Relaxed structures from a DFT study of an N vacancy near the interface of Si3N4 on the polar faces of Al0.25Ga0.75N

They can include metastable forms and reference structures, such as a clean host or a free molecule. Learned potentials proposed many of the starting structures, and made any amorphous part.

A periodic cell (Al20Ga55H21N145Si50, charge +3), relaxed in r2SCAN:
291
Lattice="11.4786 0 0 -0.4415 11.4701 0 -0.3003 -0.2072 23.7841" pbc="T T T"
H 7.255 10.354 0
N 10.212 1.239 0.472
N 0.06 6.656 0.523
N 9.191 4.455 0.664
N 7.009 2.012 0.798
N 3.856 2.745 0.829
N 0.765 3.551 0.833
N 6.103 5.056 0.758
N 2.144 8.928 0.819
N 10.579 9.712 0.797
N 4.338 11.111 0.78
N 8.316 7.401 0.888
N 5.255 8.069 0.889
N 1.658 0.455 0.962
N 3.106 5.826 0.966
N 7.483 10.45 0.98
Ga 8.763 2.542 1.242
Ga 10.149 7.889 1.313
Al 9.26 10.99 1.3
Ga 6.566 0.299 1.437
Ga 3.402 0.924 1.439
Al 0.404 1.723 1.359
Ga 5.703 3.226 1.401
Ga 10.964 4.906 1.396
Ga 7.852 5.608 1.44
Al 4.795 6.303 1.443
Ga 1.786 7.091 1.371
Al 0.848 10.199 1.397
Ga 2.584 4.098 1.459
Ga 7.002 8.661 1.524
Ga 3.919 9.357 1.486
N 8.801 2.536 3.239
N 9.236 10.956 3.215
N 0.37 1.771 3.262
N 10.974 4.864 3.303
N 10.111 7.861 3.272
N 0.871 10.102 3.301
N 6.54 0.227 3.37
N 3.497 0.973 3.376
N 5.672 3.338 3.35
N 2.586 4.08 3.396
N 7.832 5.568 3.356
N 4.825 6.347 3.355
N 1.746 7.131 3.354
N 6.956 8.631 3.43
N 3.905 9.342 3.406
Ga 1.692 0.462 3.925
Ga 10.103 1.254 3.931
Ga 7.01 2.032 3.931
Ga 9.209 4.308 3.943
Al 3.048 5.85 3.928
Ga 10.553 9.668 3.915
Ga 3.913 2.771 3.982
Ga 0.809 3.537 3.962
Al 6.096 5.076 3.965
Ga -0.03 6.628 3.981
Ga 8.34 7.364 3.964
Al 5.223 8.101 4
Al 2.146 8.879 3.984
Ga 7.467 10.448 3.961
Ga 4.354 11.16 4.028
N 6.104 5.053 5.848
N 2.996 5.856 5.843
N 1.695 0.469 5.888
N 10.101 1.235 5.88
N 6.991 1.967 5.894
N 3.895 2.759 5.921
N 0.778 3.55 5.913
N 9.254 4.307 5.891
N -0.028 6.569 5.93
N 8.336 7.37 5.9
N 5.189 8.141 5.878
N 2.162 8.864 5.884
N 10.54 9.662 5.866
N 7.426 10.465 5.911
N 4.369 11.14 5.977
Al 6.549 0.221 6.519
Ga 8.765 2.503 6.499
Ga 5.672 3.265 6.519
Ga 2.571 4.061 6.511
Al 10.983 4.811 6.508
Ga 7.875 5.565 6.48
Ga 4.773 6.332 6.5
Al 1.72 7.11 6.484
Ga 10.114 7.885 6.512
Ga 6.975 8.652 6.487
Al 3.889 9.375 6.512
Ga 0.831 10.153 6.542
Ga 9.215 10.925 6.529
Ga 3.452 0.97 6.557
Ga 0.385 1.742 6.552
N 6.532 0.214 8.427
N 8.755 2.49 8.442
N 10.989 4.789 8.409
N 7.821 5.547 8.42
N 1.722 7.106 8.378
N 6.932 8.626 8.433
N 3.907 9.334 8.406
N 3.413 1 8.526
N 0.414 1.695 8.53
N 5.625 3.275 8.479
N 2.61 4.008 8.474
N 4.816 6.318 8.458
N 10.101 7.913 8.458
N 0.839 10.196 8.521
N 9.212 10.917 8.486
Ga 9.193 4.295 8.995
Al 6.089 5.029 9.011
Ga -0.045 6.607 9
Ga 8.306 7.363 8.976
Al 5.206 8.092 9.007
Ga 4.305 11.134 9.044
Ga 10.085 1.234 9.107
Ga 6.979 1.993 9.075
Al 3.893 2.754 9.083
Ga 0.842 3.51 9.105
Ga 3.014 5.817 9.067
Ga 2.141 8.868 9.111
Ga 7.427 10.407 9.055
Al 1.712 0.451 9.172
Ga 10.554 9.691 9.17
N 9.182 4.273 10.93
N 6.093 4.988 10.904
N -0.028 6.636 10.931
N 8.321 7.372 10.891
N 5.176 8.083 10.9
N 3.891 2.753 10.998
N 2.952 5.834 11.027
N 7.431 10.398 11.023
N 4.255 11.044 10.996
N 1.686 0.447 11.131
N 10.066 1.285 11.07
N 7.033 1.964 11.062
N 0.818 3.484 11.113
N 2.15 8.819 11.1
N 10.545 9.74 11.206
Ga 10.96 4.848 11.444
Ga 7.836 5.591 11.466
Ga 4.77 6.266 11.525
Ga 6.951 8.591 11.509
Ga 6.467 0.142 11.561
Al 8.772 2.552 11.584
Ga 5.665 3.22 11.598
Al 1.661 7.069 11.649
Ga 10.075 7.886 11.56
Al 3.903 9.267 11.596
Ga 3.489 0.959 11.674
Al 0.348 1.709 11.662
Ga 2.595 4.05 11.739
Ga 9.128 11.003 11.726
Ga 0.899 10.111 11.901
H 3.906 1.141 13.307
H 0.235 1.554 13.252
N 6.101 -0.087 13.392
N 8.914 2.921 13.44
N 10.769 5.158 13.379
N 8.009 5.699 13.376
N 4.967 6.1 13.441
N 6.911 8.263 13.399
N 1.386 7.124 13.532
N 9.93 7.748 13.463
N 3.977 8.703 13.565
N 5.568 3.114 13.694
N 2.966 4.244 13.655
N 9.035 -0.037 13.837
H -0.042 4.491 13.796
Si 9.14 4.564 13.811
H 6.549 3.326 13.905
Si 8.295 7.342 13.874
Si -0.229 6.795 14.031
Si 5.418 7.628 14.026
H 4.206 9.632 13.961
N 1.379 9.782 13.954
Si 4.593 4.621 14.191
H 0.418 2.635 14.312
Si 2.311 8.351 14.347
Si 5.517 1.256 14.354
H 9.293 10.905 14.393
Si 6.947 11.126 14.477
Si 8.816 1.659 14.584
N 0.524 3.415 14.987
N 7.209 1.334 15.104
Si 2.152 3.905 15.119
Si 0.694 10.49 15.31
N 1.372 0.716 15.488
N 9.227 4.644 15.607
N 8.312 7.498 15.615
N 4.615 0.41 15.741
N 3.285 2.69 15.691
N 5.621 7.644 15.737
N 10.025 1.896 15.845
N -0.389 6.575 15.761
N 6.611 10.097 15.774
N 4.749 4.754 15.924
N 10.497 10.561 15.923
Si 10.641 3.494 16.038
H 8.362 4.244 15.984
N 2.754 8.069 16.04
Si 2.945 1.105 16.128
N 2.02 5.258 16.238
Si -0.225 0.775 16.333
Si 9.465 6.45 16.263
Si 7.043 8.477 16.281
Si 4.33 7.931 16.745
Si 4.524 3.267 16.802
Si 5.281 10.827 16.763
H 6.4 1.974 16.871
N 1.203 9.975 16.919
Si 0.581 5.775 16.985
Si 3.518 5.361 17.051
N 4.226 9.567 17.404
N 5.683 2.29 17.534
N -0.385 4.236 17.474
Si 2.488 9.165 17.548
Si -0.37 10.202 17.583
N 2.62 1.327 17.802
H 6.816 6.057 17.751
N 9.385 6.477 17.922
N 4.079 6.69 17.94
N 6.869 0.086 18.003
N -0.073 0.475 18.049
N 3.521 3.963 18.025
N 7.139 8.744 17.987
H 1.956 0.66 18.176
N 0.651 6.875 18.345
Si 7.939 6.035 18.708
Si 7.428 10.351 18.71
Si 2.678 2.723 18.798
Si 10.095 3.952 18.94
Si 5.944 1.256 18.987
N 9.637 2.293 19.06
Si 10.618 6.631 19.112
H 8.629 2.281 19.16
N 8.382 4.477 19.226
N 2.099 8.888 19.292
Si 10.353 0.784 19.384
N 9.013 10.73 19.382
Si 6.537 8.151 19.57
Si 10.311 9.489 19.641
Si 4.294 6.306 19.671
N 5.012 -0.049 19.815
N 1.304 3.046 19.825
Si 1.614 7.294 19.821
N 10.996 5.103 19.875
N 3.824 2.323 19.982
N 5.445 4.933 20.002
N 9.962 7.891 20.044
N 2.574 5.871 20.092
N 7.558 6.92 20.134
N 4.923 7.946 20.11
N 6.425 2.507 20.176
N 6.681 9.776 20.157
Si 7.122 4.086 20.303
N 2.177 0.337 20.383
Si 1.152 4.688 20.458
Si 4.911 3.397 20.593
Si 1.768 10.091 20.574
Si 3.81 0.767 20.657
Si 4.836 9.766 20.673
Si 1.153 1.613 20.926
N 0.041 9.906 20.85
N 11.012 0.969 21.065
Si 8.794 7.467 21.283
H -0.28 10.739 21.35
N 0.737 7.372 21.417
H 0.258 8.282 21.442
N 3.21 9.904 21.586
Si 7.332 10.156 21.749
N 8.39 0.362 21.983
N 7.365 4.353 22.03
N 8.333 8.846 22.134
N 0.8 4.847 22.168
N 9.588 6.088 22.171
H 7.569 0.897 22.286
N 4.124 0.976 22.331
N 4.535 3.677 22.252
N 5.605 10.19 22.258
Si 9.823 1.314 22.407
N 1.699 2.319 22.407
N 10.128 3.092 22.372
H 5.485 6.171 22.381
Si -0.133 6.266 22.492
Si 8.98 4.463 22.676
Si 5.784 4.785 22.794
Si 4.123 10.868 22.826
Si 3.459 2.441 22.895
Si 0.388 3.379 22.895
H 1.924 8.694 23.582
H 10.212 9.473 23.557
H 7.961 7.328 23.659
H 4.982 7.919 23.652

A periodic cell (Al20Ga55H21N145Si50, net moment 1 μB), relaxed in r2SCAN:
291
Lattice="11.4786 0 0 -0.4415 11.4701 0 -0.3003 -0.2072 23.7841" pbc="T T T"
H 7.266 10.392 0.013
N 0.047 6.634 0.545
N 10.099 1.255 0.707
N 9.171 4.432 0.679
N 6.97 2.001 0.801
N 3.826 2.732 0.815
N 0.757 3.517 0.835
N 6.09 5.041 0.76
N 4.315 11.098 0.786
N 3.094 5.813 0.943
N 8.3 7.386 0.889
N 5.226 8.052 0.904
N 2.11 8.915 0.854
N 10.54 9.71 0.861
N 1.618 0.434 0.968
N 7.467 10.428 1.004
Ga 8.721 2.496 1.305
Ga 10.146 7.872 1.334
Ga 3.344 0.916 1.435
Al 0.359 1.682 1.386
Ga 5.671 3.202 1.404
Ga 10.952 4.858 1.399
Al 4.755 6.274 1.449
Ga 1.791 7.059 1.386
Al 0.824 10.207 1.437
Al 9.229 11.009 1.393
Ga 6.54 0.299 1.451
Ga 2.567 4.101 1.452
Ga 7.834 5.574 1.456
Ga 6.97 8.645 1.527
Ga 3.889 9.349 1.498
N 0.349 1.762 3.307
N 8.754 2.537 3.315
N 10.953 4.845 3.314
N 10.09 7.843 3.289
N 0.848 10.081 3.342
N 9.205 10.929 3.293
N 6.519 0.212 3.391
N 3.482 0.963 3.384
N 5.643 3.331 3.363
N 2.564 4.062 3.403
N 7.812 5.558 3.373
N 4.813 6.334 3.37
N 1.725 7.117 3.377
N 6.936 8.615 3.436
N 3.886 9.327 3.421
Ga 1.674 0.454 3.93
Al 3.031 5.831 3.927
Ga 10.535 9.649 3.95
Ga 10.078 1.254 3.957
Ga 6.975 2.025 3.959
Ga 3.887 2.761 3.993
Ga 0.795 3.522 3.977
Ga 9.189 4.298 3.973
Al 6.074 5.062 3.978
Ga -0.045 6.607 3.992
Ga 8.319 7.35 3.98
Al 5.205 8.082 4.011
Al 2.126 8.861 4.003
Ga 7.437 10.432 3.993
Ga 4.33 11.151 4.039
N 1.682 0.458 5.903
N 10.082 1.228 5.913
N 6.966 1.957 5.925
N 3.88 2.75 5.936
N 0.763 3.546 5.932
N 9.24 4.306 5.92
N 6.094 5.043 5.863
N 2.986 5.843 5.852
N -0.044 6.557 5.944
N 8.321 7.362 5.915
N 5.18 8.13 5.891
N 2.153 8.85 5.903
N 10.525 9.647 5.898
N 7.403 10.451 5.939
N 4.354 11.128 5.99
Al 6.529 0.211 6.544
Ga 8.746 2.499 6.521
Ga 5.652 3.26 6.543
Ga 2.556 4.05 6.529
Al 10.971 4.801 6.532
Ga 7.859 5.559 6.505
Ga 4.761 6.319 6.518
Al 1.709 7.093 6.493
Ga 10.1 7.87 6.54
Ga 6.962 8.64 6.514
Al 3.88 9.364 6.526
Ga 9.197 10.915 6.55
Ga 3.439 0.963 6.57
Ga 0.372 1.736 6.565
Ga 0.82 10.144 6.556
N 6.52 0.208 8.445
N 10.979 4.783 8.426
N 7.811 5.547 8.439
N 1.713 7.089 8.383
N 3.908 9.323 8.415
N 3.408 0.994 8.532
N 0.405 1.692 8.537
N 8.743 2.494 8.463
N 5.616 3.278 8.5
N 2.599 3.999 8.489
N 4.814 6.31 8.476
N 10.091 7.902 8.48
N 6.93 8.617 8.455
N 0.832 10.184 8.528
N 9.197 10.907 8.502
Ga 9.185 4.303 9.031
Ga -0.052 6.595 9.027
Ga 8.299 7.351 9.019
Al 5.205 8.084 9.03
Ga 10.075 1.228 9.116
Ga 6.966 1.99 9.097
Al 3.884 2.748 9.107
Ga 0.83 3.507 9.136
Al 6.092 5.026 9.054
Ga 3.009 5.807 9.088
Ga 2.139 8.851 9.114
Ga 7.412 10.402 9.088
Ga 4.293 11.127 9.072
Al 1.704 0.445 9.175
Ga 10.545 9.687 9.193
N 6.112 4.99 10.947
N -0.032 6.628 10.948
N 8.323 7.366 10.926
N 5.19 8.078 10.914
N 3.889 2.75 11.005
N 9.179 4.297 10.954
N 2.954 5.828 11.033
N 7.412 10.4 11.049
N 4.245 11.039 11.011
N 1.673 0.439 11.1
N 10.057 1.282 11.061
N 7.025 1.967 11.068
N 0.807 3.48 11.136
N 2.163 8.796 11.079
N 10.541 9.744 11.212
Ga 10.953 4.849 11.518
Ga 6.447 0.156 11.595
Al 8.773 2.562 11.582
Ga 5.656 3.216 11.628
Ga 7.846 5.601 11.581
Ga 4.769 6.265 11.555
Ga 10.08 7.89 11.59
Ga 6.961 8.585 11.557
Al 3.909 9.258 11.607
Ga 3.459 0.956 11.717
Al 0.341 1.691 11.661
Al 1.659 7.057 11.663
Ga 2.593 4.045 11.779
Ga 9.111 11.013 11.761
Ga 0.925 10.103 11.877
H 0.235 1.484 13.24
H 3.701 1.115 13.298
N 6.064 -0.002 13.427
N 8.931 2.922 13.389
N 10.783 5.172 13.444
N 6.953 8.266 13.441
N 8.058 5.739 13.499
N 4.994 6.107 13.453
N 1.39 7.119 13.529
N 9.97 7.787 13.48
N 2.957 4.257 13.649
N 4.035 8.684 13.555
N 5.568 3.13 13.721
N 8.989 -0.018 13.796
N 1.542 9.793 13.821
H 6.544 3.372 13.936
H -0.025 4.504 13.86
Si 9.139 4.539 13.935
Si 8.366 7.39 13.981
Si 5.463 7.617 14.046
H 4.229 9.619 13.952
Si -0.222 6.815 14.075
Si 4.557 4.646 14.196
H 0.465 2.598 14.307
Si 2.361 8.32 14.308
H 9.297 10.939 14.341
Si 5.581 1.333 14.451
Si 6.93 11.176 14.484
Si 8.831 1.698 14.568
N 0.566 3.356 14.997
N 7.244 1.375 15.148
Si 2.176 3.885 15.109
Si 0.811 10.486 15.135
N 1.485 0.677 15.443
N 10.566 10.558 15.435
N 9.214 4.289 15.606
N 3.347 2.705 15.704
N 8.416 7.832 15.682
N 4.638 0.452 15.785
N 10.108 1.802 15.761
N -0.38 6.786 15.82
N 5.647 7.67 15.765
N 6.556 10.172 15.793
N 4.719 4.812 15.925
Si 10.642 3.428 16.024
N 2.78 8.05 16.002
Si -0.17 0.663 16.137
Si 2.981 1.145 16.151
H 9.083 5.105 16.187
N 1.971 5.255 16.223
Si 7.009 8.585 16.288
Si 9.832 7.676 16.635
Si 4.322 7.964 16.75
Si 4.542 3.321 16.814
N 1.058 9.8 16.762
Si 5.243 10.861 16.796
H 6.43 2.046 16.895
Si 3.466 5.394 17.031
Si 0.526 5.786 16.966
Si 10.822 9.891 17.074
N -0.388 4.273 17.433
N 4.164 9.599 17.413
Si 2.397 9.15 17.491
N 5.71 2.352 17.559
H 6.855 6.133 17.732
N 11.154 0.079 17.785
N 2.537 1.358 17.795
N 9.448 6.629 17.945
N 4.046 6.716 17.942
N 6.894 0.114 18.038
N 3.524 4.008 18.033
N 7.107 8.785 18.006
H 2.007 0.616 18.23
H 8.918 2.21 18.172
N 0.678 6.875 18.359
Si 8.006 6.08 18.647
N 9.705 2.249 18.82
Si 2.693 2.754 18.778
Si 7.428 10.366 18.75
Si 10.123 3.946 18.884
Si 5.965 1.294 19
Si 10.379 0.705 19.211
N 8.417 4.511 19.183
Si 10.666 6.665 19.163
N 2 8.933 19.306
N 9.013 10.679 19.489
Si 6.529 8.16 19.571
Si 4.29 6.294 19.655
N 5.023 -0.047 19.823
N 1.342 3.091 19.795
Si 1.625 7.306 19.837
N 10.995 5.097 19.873
N 3.85 2.315 19.951
N 5.459 4.939 19.996
N 2.587 5.886 20.113
N 7.584 6.944 20.129
N 4.924 7.942 20.116
N 10.078 7.925 20.138
N 6.442 2.518 20.198
N 6.66 9.78 20.182
Si 7.153 4.085 20.265
N 2.171 0.323 20.353
Si 1.161 4.693 20.466
Si 3.803 0.762 20.636
Si 4.929 3.396 20.587
Si 9.884 9.554 20.592
Si 1.712 10.097 20.622
Si 4.814 9.767 20.666
N 11.024 1.053 20.788
Si 1.141 1.633 20.838
Si 8.857 7.37 21.232
N 0.014 9.946 21.215
N 0.793 7.342 21.473
H 0.355 8.264 21.567
N 3.204 9.893 21.597
Si 7.3 10.296 21.724
N 8.641 9.081 21.83
H -0.094 10.766 21.815
N 8.404 0.401 22.034
N 7.373 4.354 22.014
N 4.529 3.668 22.243
N 0.786 4.812 22.176
N 9.583 6.069 22.197
N 4.111 0.965 22.317
H 7.634 1.001 22.349
N 5.61 10.181 22.273
Si 9.979 1.214 22.423
N 1.692 2.3 22.352
N 10.134 3.048 22.391
H 5.5 6.159 22.389
Si -0.107 6.235 22.523
Si 8.975 4.392 22.691
Si 5.783 4.763 22.79
Si 4.104 10.868 22.833
Si 3.43 2.431 22.876
Si 0.379 3.323 22.89
H 1.883 8.691 23.617
H 10.222 9.53 23.621
H 7.959 7.174 23.657
H 4.933 7.891 23.667

A periodic cell (Al20Ga55H21N145Si50, net moment 1 μB), relaxed in r2SCAN:
291
Lattice="11.4786 0 0 -0.4415 11.4701 0 -0.3003 -0.2072 23.7841" pbc="T T T"
H 7.253 10.35 0.013
N 10.208 1.232 0.478
N 0.054 6.648 0.535
N 9.183 4.445 0.666
N 7.004 2.004 0.78
N 3.851 2.742 0.831
N 0.763 3.543 0.838
N 6.104 5.051 0.757
N 2.138 8.919 0.834
N 10.574 9.703 0.811
N 4.33 11.106 0.786
N 1.649 0.438 0.936
N 3.111 5.824 0.935
N 8.314 7.395 0.902
N 5.252 8.063 0.902
N 7.479 10.445 0.995
Ga 8.753 2.528 1.238
Ga 10.151 7.879 1.32
Al 9.259 10.988 1.302
Ga 6.556 0.304 1.434
Ga 3.373 0.918 1.429
Al 0.418 1.699 1.353
Ga 5.703 3.213 1.393
Ga 10.96 4.893 1.394
Ga 7.845 5.598 1.44
Al 4.773 6.288 1.441
Ga 1.802 7.068 1.368
Al 0.85 10.208 1.403
Ga 2.591 4.117 1.453
Ga 6.997 8.655 1.53
Ga 3.912 9.353 1.489
N 8.796 2.53 3.247
N 9.232 10.949 3.223
N 0.364 1.766 3.266
N 10.969 4.857 3.306
N 10.107 7.853 3.282
N 0.866 10.088 3.314
N 6.535 0.22 3.375
N 3.496 0.967 3.377
N 5.668 3.334 3.351
N 2.581 4.068 3.399
N 7.829 5.561 3.362
N 4.828 6.34 3.364
N 1.74 7.123 3.364
N 6.953 8.625 3.44
N 3.901 9.333 3.414
Ga 1.689 0.455 3.914
Ga 10.102 1.252 3.935
Ga 7.003 2.027 3.93
Ga 9.206 4.298 3.947
Al 3.045 5.84 3.92
Ga 10.551 9.66 3.921
Ga 3.908 2.764 3.982
Ga 0.809 3.528 3.961
Al 6.091 5.068 3.968
Ga -0.029 6.62 3.985
Ga 8.336 7.355 3.971
Al 5.22 8.089 4.006
Al 2.14 8.866 3.989
Ga 7.462 10.444 3.965
Ga 4.348 11.155 4.029
N 2.996 5.846 5.845
N 1.692 0.46 5.887
N 10.096 1.227 5.888
N 6.986 1.959 5.899
N 3.894 2.751 5.924
N 0.773 3.544 5.915
N 9.25 4.3 5.896
N 6.104 5.044 5.852
N -0.033 6.559 5.937
N 8.333 7.361 5.907
N 5.189 8.132 5.886
N 2.161 8.854 5.891
N 10.534 9.652 5.874
N 7.421 10.456 5.917
N 4.366 11.131 5.981
Al 6.545 0.213 6.528
Ga 8.761 2.497 6.509
Ga 5.667 3.259 6.53
Ga 2.567 4.051 6.517
Al 10.98 4.8 6.517
Ga 7.871 5.556 6.492
Ga 4.772 6.321 6.511
Al 1.718 7.098 6.489
Ga 10.111 7.875 6.528
Ga 6.973 8.644 6.501
Al 3.888 9.366 6.52
Ga 0.828 10.145 6.546
Ga 9.209 10.915 6.539
Ga 3.449 0.964 6.56
Ga 0.382 1.736 6.555
N 6.528 0.206 8.432
N 8.751 2.487 8.45
N 10.984 4.778 8.413
N 7.818 5.54 8.427
N 1.718 7.092 8.38
N 6.933 8.617 8.445
N 3.908 9.322 8.41
N 3.411 0.991 8.523
N 0.41 1.686 8.526
N 5.623 3.273 8.487
N 2.604 3.996 8.477
N 4.819 6.307 8.468
N 10.097 7.902 8.47
N 0.834 10.182 8.519
N 9.204 10.903 8.491
Ga 9.19 4.295 9.023
Al 6.095 5.021 9.044
Ga -0.048 6.591 9.02
Ga 8.303 7.347 9.006
Al 5.206 8.082 9.024
Ga 10.081 1.222 9.113
Ga 6.974 1.988 9.091
Al 3.889 2.745 9.099
Ga 0.835 3.501 9.126
Ga 3.012 5.804 9.082
Ga 2.139 8.855 9.121
Ga 7.419 10.399 9.082
Ga 4.3 11.125 9.063
Al 1.708 0.438 9.174
Ga 10.55 9.683 9.192
N 9.179 4.279 10.946
N 6.108 4.982 10.937
N -0.032 6.619 10.941
N 8.321 7.356 10.914
N 5.181 8.073 10.909
N 3.889 2.744 10.998
N 2.951 5.821 11.026
N 7.415 10.394 11.046
N 4.248 11.034 11.002
N 1.672 0.425 11.1
N 10.059 1.268 11.059
N 7.028 1.962 11.062
N 0.807 3.468 11.123
N 2.153 8.801 11.096
N 10.538 9.733 11.213
Ga 10.954 4.836 11.507
Ga 6.957 8.576 11.544
Ga 6.448 0.151 11.588
Al 8.776 2.546 11.588
Ga 5.655 3.209 11.627
Ga 7.845 5.586 11.565
Ga 4.766 6.256 11.55
Ga 10.078 7.877 11.584
Al 3.905 9.256 11.609
Ga 3.458 0.949 11.71
Al 0.343 1.681 11.663
Al 1.66 7.051 11.664
Ga 2.588 4.037 11.775
Ga 9.115 11 11.766
Ga 0.907 10.098 11.918
H 0.245 1.464 13.24
H 3.69 1.094 13.291
N 6.072 -0.009 13.419
N 8.948 2.89 13.398
N 10.779 5.147 13.429
N 6.936 8.242 13.421
N 8.048 5.71 13.479
N 4.969 6.096 13.451
N 1.387 7.106 13.526
N 9.959 7.761 13.474
N 2.93 4.243 13.649
N 4.002 8.693 13.561
N 5.551 3.119 13.721
N 9.01 -0.043 13.83
H 6.522 3.367 13.947
H -0.036 4.474 13.853
Si 9.136 4.517 13.926
N 1.425 9.77 13.916
Si 8.347 7.362 13.96
Si 5.442 7.609 14.037
H 4.209 9.62 13.968
Si -0.224 6.786 14.057
Si 4.529 4.634 14.198
H 0.44 2.557 14.34
Si 2.325 8.32 14.334
H 9.27 10.907 14.406
Si 5.573 1.317 14.452
Si 6.93 11.167 14.486
Si 8.835 1.684 14.603
N 0.533 3.338 15.005
N 7.235 1.362 15.148
Si 2.148 3.864 15.111
Si 0.726 10.45 15.275
N 1.418 0.659 15.502
N 9.199 4.279 15.596
N 3.313 2.677 15.697
N 8.393 7.79 15.658
N 4.624 0.432 15.775
N 10.076 1.784 15.833
N -0.385 6.726 15.798
N 5.649 7.651 15.752
N 6.553 10.156 15.783
N 10.508 10.519 15.785
N 4.684 4.789 15.928
Si 10.614 3.412 16.041
N 2.775 8.042 16.016
Si 2.952 1.117 16.159
H 9.03 5.075 16.194
N 1.947 5.233 16.23
Si -0.19 0.686 16.306
Si 7.009 8.572 16.283
Si 9.814 7.594 16.584
Si 4.33 7.932 16.74
Si 4.498 3.297 16.814
Si 5.245 10.85 16.788
H 6.404 2.046 16.898
N 1.133 9.846 16.884
Si 3.439 5.373 17.042
Si 0.504 5.754 16.978
N 4.209 9.568 17.413
N 11.065 4.233 17.458
Si 2.469 9.133 17.528
Si -0.49 9.997 17.473
N 5.679 2.345 17.558
H 6.833 6.115 17.686
N 2.587 1.322 17.823
N 9.43 6.562 17.903
N 4.037 6.696 17.939
N 6.869 0.116 18.029
N -0.133 0.321 18.002
N 3.481 3.983 18.038
N 7.115 8.784 17.997
H 1.961 0.627 18.209
N 0.634 6.851 18.372
H 8.73 2.21 18.593
Si 7.968 6.076 18.622
Si 7.408 10.372 18.741
Si 2.661 2.725 18.798
Si 10.081 3.947 18.909
Si 5.942 1.289 18.995
N 9.642 2.274 19.037
N 8.379 4.505 19.161
Si 10.61 6.617 19.166
Si 10.354 0.753 19.347
N 2.085 8.884 19.296
N 8.996 10.71 19.425
Si 6.523 8.152 19.569
Si 4.279 6.301 19.659
Si 10.309 9.48 19.665
N 5.004 -0.033 19.825
N 1.285 3.042 19.824
Si 1.607 7.288 19.825
N 10.965 5.073 19.889
N 3.808 2.341 19.996
N 5.437 4.943 19.998
N 2.563 5.867 20.108
N 7.56 6.92 20.093
N 4.913 7.942 20.113
N 9.97 7.888 20.105
N 6.421 2.527 20.189
N 6.659 9.774 20.175
Si 7.126 4.105 20.26
N 2.169 0.338 20.399
Si 1.135 4.678 20.461
Si 4.913 3.406 20.593
Si 1.76 10.092 20.574
Si 3.8 0.781 20.658
Si 4.822 9.772 20.675
Si 1.146 1.619 20.927
N 0.038 9.907 20.877
N 11.001 0.979 21.041
Si 8.767 7.452 21.286
N 0.736 7.366 21.435
H -0.273 10.753 21.357
H 0.256 8.274 21.459
N 3.2 9.898 21.591
Si 7.311 10.141 21.764
N 8.384 0.338 22.011
N 7.367 4.365 22.008
N 0.781 4.843 22.172
N 9.576 6.081 22.186
N 8.283 8.811 22.158
N 4.112 0.977 22.337
N 4.536 3.68 22.256
N 5.587 10.188 22.273
H 7.573 0.868 22.352
Si 9.817 1.306 22.392
N 1.694 2.328 22.403
N 10.12 3.082 22.381
H 5.491 6.175 22.388
Si -0.142 6.26 22.498
Si 8.973 4.454 22.671
Si 5.786 4.783 22.786
Si 4.106 10.869 22.828
Si 3.45 2.446 22.893
Si 0.388 3.374 22.899
H 1.916 8.691 23.597
H 10.222 9.469 23.57
H 7.962 7.333 23.673
H 4.977 7.911 23.665
